Fe6CoAu2 [I4/mmm], (110) surface, slab: large by r2SCAN -> r²SCAN adsorption energy of F -1.24 eV
FeRh2Zn [I4/mmm], (101) surface by r2SCAN -> surface formation energy 2.32 J m⁻²
monoclinic CdSn2O10P2 [P21/c, monoclinic] by r2SCAN+rVV10 -> volume per atom 12.5 Å^3/atom
(210) cubic SnSr6O8 surface [Fm-3m, cubic] by r2SCAN -> surface formation energy 0.99 J m⁻²
Gd2Zr2O7 [Amm2] by r2SCAN -> magnetic moment per atom 0.00 μ_B/atom
tetragonal GaInIr2 [P4/mmm, tetragonal] by a learned potential, on a structure that the potential relaxed and DFT didn't -> MLIP-relaxed volume (no DFT relaxation) 15.09 Å^3/atom, energy of formation ΔE_f from a machine-learned interatomic potential at the geometry optimized with that potential rather than DFT -0.322 eV atom⁻¹, MLIP energy above competing phases (MLIP-relaxed structure, no DFT relaxation) 14 meV per atom
monoclinic ScIn2B3O9 [C2/c, monoclinic] by r2SCAN -> volumetric mass density 4.84 g/cm^3, energy above the convex hull of competing phases -1 meV per atom, E_coh per atom 6.12 eV atom⁻¹
ScTa3N4 [P-3m1] by r2SCAN -> volumetric mass density 12.53 g/cm^3, energy above the convex hull of competing phases 169 meV per atom, E_coh per atom 7.32 eV atom⁻¹, density of states at the Fermi energy 0.29 per eV per atom
monoclinic Tm2SiO5 [P21/c, monoclinic] by HSE06 (remark: 4f levels left out) -> computed E_g^dir 6.80 eV, bandgap calculated with spin–orbit coupling (SOC) 6.51 eV
trigonal Al2FeAc3O9 [P-3m1, trigonal] by r2SCAN+U -> ΔE_f -3.40 eV atom⁻¹
triclinic Nb2AlLi7O10 [P-1, triclinic] by PBE0 -> computed bandgap 6.28 eV
monoclinic Si2S3Cl2 [C2/m, monoclinic] by optB86b-vdW -> magnetic moment per atom 0.00 μ_B/atom
(221) orthorhombic SnInPd surface [Cmce, orthorhombic] by r2SCAN -> workfunction 4.35 eV
monoclinic Cd7Mg23CuTlS32 [Cm, monoclinic] by r2SCANh -> bandgap calculated with spin–orbit coupling (SOC) 1.74 eV, volumetric mass density 2.96 g/cm^3, energy above the convex hull of competing phases 33 meV per atom
tetragonal Sn9Te8 [P4/m, tetragonal] by HSE06 -> computed bandgap 0.00 eV
orthorhombic HfK2GeO5 [Cmcm, orthorhombic] by HSE06 -> computed E_g^dir 5.71 eV
tetragonal AuTi2C [P4/nmm, tetragonal] by LDA -> volume per atom 13.1 Å^3/atom
monoclinic WBa2O3F4 [Cc, monoclinic] by r2SCAN+rVV10 -> ΔE_f -3.50 eV atom⁻¹
(331) cubic AlGaNi2 surface [Fm-3m, cubic], spin-paired calculation by r2SCAN -> workfunction 4.66 eV
monoclinic GeS2 [P21/c, monoclinic], gallium-for-germanium substitution (Ga_Ge) by r2SCAN+rVV10, against HSE06's band edges (remark: relaxed again to a c axis 15% shorter than its try's) -> depth ΔE of the deepest defect level from the closer of E_c and E_v 0.98 eV, acceptor ionization energy ΔE_A from the valence band edge 0.98 eV
orthorhombic ReErHoB6 [Pbam, orthorhombic] by r2SCAN+rVV10 -> volumetric mass density 10.19 g/cm^3, energy above the convex hull of competing phases -7 meV per atom, density of states at the Fermi energy 0.19 per eV per atom
TiAl2Si [I4/mmm] by r2SCAN -> average surface energy of the equilibrium crystal shape 1.34 J m⁻², degree of flatness of the equilibrium particle shape 1, elongation of the Wulff shape 1.07, sphericity of the equilibrium crystal shape 0.91, formation energy E_f of 5 nm NPs -0.245 eV atom⁻¹
(110) cubic Sr2P7Br surface [P213, cubic] by r2SCAN -> ionization potential 5.10 eV
(0001) trigonal Sn4Pb2HgIr5 surface [P-3m1, trigonal], alternative termination by r2SCAN -> workfunction 3.72 eV